Computed values

At the transition-state theory on rev-vdW-DF2//r2SCAN+rVV10 level, the reaction [C4H9S]* + SiH2(NEt2)2 → NEt2* + [C4H9S]SiH2(NEt2) (SiH2(NEt2)2 = bis(diethylamino)silane) at a full inhibitor layer of butanethiol (bound by BuSH → C4H9S* + ½ H2; 6.1 per nm²) on clean copper (111) surface (1.48 nm² cell, gas at 10 Pa) (remark: not checked against measurements; a surface atom is drawn up, over an unknown barrier; from a constrained structure, not a true saddle; with estimated vibrations) shows a log10 of the first-order rate constant for reaction of the adsorbed species, in s⁻¹, at 250 °C of -18.1.

At the r2SCAN+rVV10 level, the reaction ZrCp(NMe2)3 → C11H22N3Zr* + H* (by C-H scission, with the H going to the surface's N; ZrCp(NMe2)3 = (cyclopentadienyl)tris(dimethylamido)zirconium) on bare TiN(100) (1.16 nm² cell) (remark: this method missed its lab check on barriers; crowded by its periodic images) shows an activation energy from the adsorbed state of 1.25 eV and an apparent barrier (transition state vs. separated reactants) of -1.19 eV.

At the r2SCAN+rVV10 level, the reaction MoCl5 → MoCl4* + Cl* on a-Al2O3 with 7.2 F/nm² (1.11 nm² cell) (remark: this method missed its lab check on barriers; one patch of a glass that a learned potential made; the saddle may be that of another motion; the slab has a lower form) shows an apparent barrier (transition state vs. separated reactants) of -0.33 eV.

According to ωB97M-V//r2SCAN+rVV10, the reaction [C6H5N]H* + Ru(EtCp)2 → [C6H5N]Ru(EtCp)* + EtCpH (Ru(EtCp)2 = bis(ethylcyclopentadienyl)ruthenium) at a full inhibitor layer of aniline (bound by aniline + OH* → C6H6N* + H2O; 4.6 per nm²) on HfO2(-111) (monoclinic, hydroxylated, terminal OH 2.3/nm², bridging OH 2.3/nm²) (1.31 nm² cell) (remark: not checked against measurements; from a constrained structure, not a true saddle) has an apparent barrier (transition state vs. separated reactants) of 10.16 eV and an activation energy from the adsorbed state of 10.90 eV.

According to transition-state theory on rev-vdW-DF2//r2SCAN+rVV10, the reaction Ru(tmm)(CO)3 → C7H5O3Ru* + H* (by C-H scission; Ru(tmm)(CO)3 = tricarbonyl(trimethylenemethane)ruthenium) at a full inhibitor layer of butanethiol (bound by BuSH → C4H9S* + ½ H2; 6.1 per nm²) on bare W(110) (1.48 nm² cell, gas at 10 Pa) (remark: not checked against measurements; a structure isn't fully relaxed; from a constrained structure, not a true saddle; the final products' energy is unknown; with estimated vibrations) has a log10 of the net rate per site in s⁻¹ at 150 °C, for this reaction in the absence of competing ones of -56.1, a log10 of the net rate per site in s⁻¹ at 250 °C, for this reaction in the absence of competing ones of -46.0 and a log10 of the net rate per site in s⁻¹ at 350 °C, for this reaction in the absence of competing ones of -39.1.

At the HSE06-D3(BJ)//r2SCAN+rVV10 level, bis(acetylacetonato)dicarbonylruthenium adsorbed on a full inhibitor layer of acetic acid (bound by AcOH + OH* → C2H3O2* + H2O; 0.7 per nm²) on methylated amorphous SiO2 (a model of SiOCH), with 2.8 Si-CH3 and 1.4 OH per nm² (1.45 nm² cell) (remark: not checked against measurements; crowded by its periodic images; one patch of a glass that a learned potential made; the slab may have a lower form) shows a molecular adsorption energy (negative if bound) of -1.07 eV.

At the transition-state theory on rev-vdW-DF2//r2SCAN+rVV10 level, MoF6 adsorbed on Si0.5Ge0.5(100)-(2×1), with one H on each dimer atom (1.22 nm² cell) (remark: not checked against measurements; an electron probably moves on adsorption; one random arrangement of the alloy) shows an Ea(molecular desorption, 250 °C) in the Arrhenius rate law of 0.49 eV, a log10 of the molecular desorption rate constant in s⁻¹ at 150 °C of 8.9, a log10 of the molecular desorption rate constant in s⁻¹ at 250 °C of 10.1, a log10 of the molecular desorption rate constant in s⁻¹ at 350 °C of 10.8 and a log10 of the molecular desorption rate constant in s⁻¹ at 450 °C of 11.3.

At the transition-state theory on r2SCAN+rVV10 level, the reaction TiI4 → TiI3* + I* at a full inhibitor layer of butanethiol (bound by BuSH → C4H9S* + ½ H2; 5.7 per nm²) on clean ruthenium (0001) surface (1.57 nm² cell, gas at 10 Pa) (remark: not checked against measurements; from a constrained structure, not a true saddle; its electronic state is in doubt; the final products' energy is unknown; the inhibitors move aside, over an unknown barrier; the top may be a constrained point on the way into the layer; with estimated vibrations) shows a log10 of the net rate per site in s⁻¹ at 250 °C, for this reaction in the absence of competing ones of -30.0, a log10 of the net rate per site in s⁻¹ at 400 °C, for this reaction in the absence of competing ones of -23.6 and a log10 of the net rate per site in s⁻¹ at 550 °C, for this reaction in the absence of competing ones of -19.4.

At the HSE06-D3(BJ)//r2SCAN+rVV10 level, H2 adsorbed on amorphous MoO3 with 4.1 OH per nm² (a model of molybdenum's native oxide), carrying the product of Mo(MeCp)(CO)2(NO) → Mo(MeCp)(CO)(NO)* + CO (1.46 nm² cell) (remark: not checked against measurements; its electronic state is in doubt; one patch of a glass that a learned potential made; the precursor's own reaction is doubtful) shows a molecular adsorption energy (negative if bound) of -0.12 eV.